Calculated properties

Calculations on F3GeTl (P1) (wavelength: 1064) with at 1064 nm, r²SCAN carried to HSE06's gap by Miller's rule yield a largest phase-matched effective d at 1064 nm of 3.11 pm/V, a phase-matched d²/n³ at 1064 nm of 1.77 pm²/V², a powder's d at 1064 nm of 3.58 pm/V and a largest d for like polarisations at 1064 nm of 7.78 pm/V. Calculations on Ba3Nb4O15Ti (Pc) (wavelength: 1064) with at 1064 nm, r²SCAN carried to HSE06's gap by Miller's rule yield a largest phase-matched effective d at 1064 nm of 5.61 pm/V, a phase-matched d²/n³ at 1064 nm of 3.06 pm²/V², a powder's d at 1064 nm of 9.20 pm/V and a largest d for like polarisations at 1064 nm of 12.92 pm/V. With at 1064 nm, r²SCAN carried to HSE06's gap by Miller's rule, we obtain for As2BBaKO8 (Cc) (wavelength: 1064) a largest phase-matched effective d at 1064 nm of 0.00 pm/V, a phase-matched d²/n³ at 1064 nm of 0.00 pm²/V², a powder's d at 1064 nm of 0.89 pm/V and a largest d for like polarisations at 1064 nm of 1.475 pm/V.